Computed values

Crystal; Space group; Theory; Formation enthalpy [eV/atom]
Sn3Cr6NbGe3; P3m1, No. 156; MACE-MPA-0 (machine-learned potential); 0.13